First-principles data

According to DD-PBE0 on HSE06 geometries, aluminum-site hafnium next to aluminum-site germanium in wurtzite AlN (charge +1, spin 1/2, about C1 symmetry, nucleus: Al with 4 N at 1.88 to 1.90 Å, 5.3 Å from the atom with the most spin) (remark: this charge is never the stable one; the isotropic part lacks core polarization) has an isotropic hyperfine parameter a for ²⁷Al of 17.4 MHz and a ²⁷Al anisotropic hyperfine constant b (A∥ = a + 2b) of 0.95 MHz.